First-principles data

the gas-phase ion-pair formation e⁻ + WFCl → WF⁺ + Cl⁻ + e⁻ by PBE0-D3(BJ)//ωB97X-D3(BJ) (remark: not checked against measurements; a ground state's spin is unsure) => thermochemical threshold energy at 0 K 9.14 eV
single Cu atom on free-standing 1L 1H-MoS$_2$ with one S vacancy in the upper face at ε = +2% (biaxial tension) by HSE06+rVV10 on r2SCAN+rVV10 geometries (remark: not checked against measurements) => barrier to pass through the sheet from where it lands (from above) 3.68 eV, barrier to pass through the sheet from where it lands (from below) 2.78 eV
*CH$_3$C(O)CHC(CH$_2$)O + *O → *CH$_2$C(O)CHC(CH$_2$)O + *OH on Rh(111) by rev-vdW-DF2 (remark: this method missed its lab check; the barrier may be too low, as DFT didn't follow the whole path) => activation barrier from the separately adsorbed reactants 0.85 eV
the gas-phase reaction HCl + cyclo[CH2SiH2CH2SiH2] → CH3SiH2CH2SiH2Cl, second reactant: a molecular model of a carbosilane ring of two Si; surface modeled: a low-k organosilicate by ωB97X-D3(BJ) => H-Cl distance (reacting bond in the first reactant) 1.28 Å, H-Cl Mayer bond order (reacting bond in the first reactant) 0.99, Si-C distance (reacting bond in the second reactant) 1.89 Å, Si-C Mayer bond order (reacting bond in the second reactant) 1.03, Hirshfeld charge on the Si at the reaction site in the second reactant 0.34 e
native oxide of molybdenum, modeled as amorphous MoO$_3$ with 4.1 OH per nm², reaction H2 → H* + H*, 1.46 nm² cell, gas at 10 Pa by transition-state theory on optB88-vdW//r2SCAN+rVV10 (remark: r2SCAN+rVV10 missed its lab check on barriers; one patch of a glass that a learned potential made; the product can fall back, so it assumes a further step that takes 1 s; with estimated vibrations) => log10 of the net rate per site in s⁻¹, ignoring competing reactions (150 °C) -24.8, log10 of the net rate per site in s⁻¹, ignoring competing reactions (250 °C) -22.2, log10 of the net rate per site in s⁻¹, ignoring competing reactions (350 °C) -20.5, log10 of the net rate per site in s⁻¹, ignoring competing reactions (450 °C) -19.3
wet-etch step in which aqueous F⁻ together with NH$_4$⁺ breaks the Si-O bond of SiF$_3$-OSi(OH)$_3$ (cluster model for SiO$_2$), 3 further explicit waters, etchant at 1 mol/L, its parts already together, associative path by ωB97M-V/SMD//B3LYP-D4 (remark: this method missed its lab check; in ωB97M-V/SMD it lies below a neighboring minimum, so is no barrier from that side) => Gibbs energy of the third transition state relative to the separated reactants (2 H transfers, 25 °C) -2.9 kJ/mol, Gibbs energy of the fourth transition state relative to the separated reactants (H transfer, 25 °C) -2.9 kJ/mol
nickel monosilicide (NiSi) (Pnma), Mg$_\text{Si}$ by r2SCAN + defect scattering theory (remark: not checked against measurements) => residual resistivity in the dilute limit (averaged over directions) 6.28 μΩ cm per at.%, residual resistivity in the dilute limit (along a) 4.93 μΩ cm per at.%, residual resistivity in the dilute limit (along b) 7.27 μΩ cm per at.%, residual resistivity in the dilute limit (along c) 6.65 μΩ cm per at.%
molybdenum (Mo) (Im$\bar{3}$m), substitutional Pt on the Mo site at the 1/2⟨111⟩ 71° mixed dislocation, Burgers vector 1/2⟨111⟩, line along ⟨111⟩, glide plane (110), one defect per 8.1 Å of line by GGA-PBEsol (remark: the same calculation in r2SCAN missed its lab check in other metals) => binding energy to the dislocation (positive if they attract) 0.87 eV
RP-structured Ca$_4$Ti$_3$O$_{10}$, stress-free, space group P21/c, the ideal Ruddlesden-Popper cell's axes a ≤ b, single domain at 0 K and fixed strain by GGA-PBEsol (remark: the same calculation in r2SCAN+rVV10 missed its lab check; the Ruddlesden-Popper cell can't hold tilts that may lower it) => permittivity between fields of ±1 MV/cm (along b) 132, polarization induced by 1 MV/cm (along b) 11.63 μC/cm², energy density stored at 1 MV/cm (along b) 4.94 J/cm³
monoclinic (P21/c) HfO2 with La on 12.5% of the cation sites, Ge on 6.25% of the cation sites and compensating vacancies on 3.12% of the O sites, stress-free, one quasi-random Hf26La4Ge2O62 cell by HSE06 on r2SCAN+rVV10 geometries (remark: not checked against measurements; the polar phase is strongly distorted; the monoclinic phase is strongly distorted) => energy relative to the polar Pca21 phase -8.2 meV per formula unit
dissociation of an isolated SbOF$_2$ molecule into SbOF and F⁻ upon capture of a free electron by CCSD(T)//ωB97X-D3(BJ) (remark: not checked against measurements) => thermochemical threshold energy at 0 K -0.44 eV
loss of one Cr atom from Cr(OH) to give OH in the gas phase by r2SCAN-D4//ωB97X-D3(BJ) (remark: not checked against measurements) => bond dissociation energy at 0 K 3.61 eV
MeCHO adsorbed on β-Si3N4(0001) with 6.0 NH2 and 6.0 NH per nm², coverage 0.67 per nm², intact by r2SCAN+rVV10 (remark: at best metastable, as a reacted form is lower in r2SCAN+rVV10) => shortest hydrogen bond (N-H···O, from the surface's H to the acceptor) 2.26 Å, largest change in C-C bond length on adsorption -0.007 Å, largest change in C-O bond length on adsorption 0.006 Å, largest change in C-H bond length on adsorption 0.003 Å
CuAl (C2/m), (3 1 0) surface, outer planes as cut: Al/Cu/Al/Cu at depths of 0.0/0.3/0.7/0.9 Å, axes: 12.1 × 4.1 × 6.9 Å by RPBE//rev-vdW-DF2 (remark: not checked against measurements) => surface energy (at mid-range chemical potentials) 1.29 J/m2
wurtzite CoO(0001) with 5.7 bridging OH per nm² (a model of cobalt's native oxide), full inhibitor layer of aniline (bound by aniline + OH* → C6H6N* + H2O), 1.40 nm² cell, 3.6 molecules per nm² by optB88-vdW//r2SCAN+rVV10 (remark: r2SCAN+rVV10 missed its lab check on layers' densities and losses; this method nearly closes the oxide's gap) => mean reaction energy per molecule -0.19 eV
bare C54-phase TiSi$_2$(001), surface Ti atom (bonded to 7 Si, and to F of the adsorbate; level with the adsorbate-free surface's top heavy atom) beside intact adsorbed SiF4, coverage 0.64 per nm² by RPBE ΔSCF on r2SCAN+rVV10 geometries (remark: its lab check passed, but had no case like this; the thin slab distorts; the surface is metastable, as it has a lower form; its calibration, in a metal, may not carry over; a bond of the surface opens) => core-level Ti 2p3/2 binding energy (from the Fermi level, calibrated to one measured line) 454.11 eV
formation of HCO* and H* from adsorbed HCHO on (010)-oriented ScSi with Sc/Si surface termination (Miller indices for c < a < b) by harmonic transition-state theory on rev-vdW-DF2 (remark: this method missed its lab check on barriers; the program warned about an electronic state) => log10 of the backward rate constant in s⁻¹ (300 °C, per site at unit coverages) 6.2
zinc-blende GaSb (F-43m), Hf on Ga's site by r2SCAN+rVV10 => Bader charge of the Hf atom (defect charge +1) 1.59 e, Bader charge of the Hf atom (defect charge 0) 1.47 e, Bader charge of the Hf atom (defect charge -1) 1.36 e
BCl$_3$ adsorbed on the hydroxylated (0001) surface of α-Al$_2$O$_3$, with 15.3 bridging OH groups per nm², coverage 0.73 per nm², intact by HSE06-D3//r2SCAN+rVV10 (remark: not checked against measurements; a bond of the surface opens) => adsorption energy (negative if bound) -1.65 eV
free-standing (011) slab of polar orthorhombic (Pca21) ZrO$_2$ with 8 cation layers, polar axis c, with 1 × (O replaced by NH) on each face per 38 Å² cell, faces named by its polarization as cut by PBEsol on r2SCAN+rVV10 geometries (remark: not checked against measurements) => energy of the crystal that it was cut from relative to the bulk monoclinic (P21/c) phase 52.3 meV per cation
the gas-phase dissociative electron attachment e⁻ + MnOBr2 → MnBr2 + O⁻ by PBE0-D3(BJ)//ωB97X-D3(BJ) (remark: not checked against measurements) => thermochemical threshold energy at 0 K 0.92 eV
4H-silicon carbide, (N$_\text{C}$ + N$_\text{i}$) complex, 4H polytype, charge +1, spin 1/2, on the quasi-cubic site of C, about Cs symmetry, nucleus: N with 4 Si at 1.85 to 1.92 Å, part of the defect, 3.78 Å from the atom with the most spin by PBEsol on HSE06 geometries => isotropic ¹⁴N hyperfine coupling a 9.41 MHz, axial ¹⁴N hyperfine coupling b (A∥ = a + 2b) 0.67 MHz, quadrupole coupling eQVzz/h of ¹⁴N -0.92 MHz, net spin on the atom (in its Voronoi cell) 0.014 electrons
alpha-quartz SiO2 (P3221), C on Si's site next to interstitial Cu, charge +2, spin 1/2, about C1 symmetry, nucleus: O with 1 Si at 1.61 Å and 1 Cu at 1.80 Å, 1.8 Å from the atom with the most spin by HSE06 => isotropic ¹⁷O hyperfine coupling a -13.9 MHz, axial ¹⁷O hyperfine coupling b (A∥ = a + 2b) -21.2 MHz, net spin on the atom (in its Voronoi cell) 0.121 electrons, net s spin on the atom (in its PAW sphere) 0.002 electrons, net p spin on the atom (in its PAW sphere) 0.097 electrons
a-InGaZnO$_4$, Ga atom (bonded to 4 O; 2.94 Å from the defect) at interstitial H (charge +1; as a hydroxyl; nearest metals Ga at 2.3 Å, In at 2.6 Å, Ga at 2.6 Å, Zn at 2.7 Å and Ga at 2.9 Å) by HSE06 on r2SCAN geometries (remark: such values missed their lab check; a learned potential made the glass) => quadrupole coupling C_Q of ⁷¹Ga -17.1 MHz
an isolated pair of neutral Se and Sb atoms, lowest electronic state found, relative to the separate atoms by scalar-relativistic CCSD(T) (remark: not checked against measurements) => interaction energy (2.2 Å apart) -2.623 eV
amorphous InGaZnO_x (In/Ga/Zn molar ratio 4/2/3), Zn atom (bonded to 4 O; to 3 O without the defect; 3.88 Å from the defect) at an O vacancy holding one H (charge -1; as H on metal; the missing O was bonded to 2 In and 2 Zn; nearest metals Zn at 1.8 Å, Zn at 1.9 Å, In at 2.1 Å, In at 2.5 Å and Zn at 3.6 Å) by LAK on r2SCAN geometries (remark: such values missed their lab check; a learned potential made the glass; it may ionize in a larger cell; metals trap two of the electrons, and in HSE06 such forms are almost never as stable as charge +1) => quadrupole coupling C_Q of ⁶⁷Zn 21.2 MHz
N-terminated rock-salt TiN(111) barrier layer of 11 atomic planes between bcc Mo(110) leads, listed from the bottom up, matched at 10:9:10 surface cells, strained by up to 0.9%, close-packed rows parallel by GGA-PBEsol (remark: the same calculation in r2SCAN missed its lab check; an idealized interface) => work of adhesion (between the TiN and the upper Mo) 5.56 J/m²
Gd-doped layered hexagonal GaN (16.7% of cation sites, layers held flat), clamped to the wurtzite phase's (0001) plane at +1% biaxial strain, one quasi-random Ga40Gd8N48 cell by r2SCAN+rVV10 (remark: not checked against measurements) => energy relative to the wurtzite film 417.0 meV per formula unit
CH$_3$CHC(O)CHCCHCHC(a) → CH$_3$CHC(O)CHC(a) + CHCHC(a) on the ruthenium (0001) surface by RPBE//rev-vdW-DF2 (remark: not checked against measurements) => reaction energy (each species adsorbed separately) 0.17 eV
a-In-Ga-O (cation ratio In:Ga = 3:1), Ga atom (with a share of the trapped electrons; neighbours O at 1.86, 1.87 and 1.99 Å; nearest metal In at 2.79 Å; 1.6 Å from the defect) at an O vacancy (charge 0; the missing O was bonded to 3 In and 1 Ga; nearest metals Ga at 1.6 Å, In at 1.9 Å, In at 2.4 Å, In at 2.5 Å and In at 3.7 Å) by r2SCAN ΔSCF (remark: not checked against measurements; a learned potential made the glass) => core-level Ga 2p binding-energy shift (relative to its element's mean in the defect-free film) -0.14 eV
VIr3 (Pm-3m), r2SCAN structure by GGA-PBEsol => mean Fermi velocity 6.39 ×10⁵ m/s
Mo((CH3)3CN)2(CH3NCH2)(N(CH3)2) adsorbed on Si-terminated tetragonal MoSi2(112) by RPBE//rev-vdW-DF2 (remark: the same calculation in rev-vdW-DF2 missed its lab check) => formation energy (against Mo(s), CH4(g), NH3(g) and H2(g)) 13.22 eV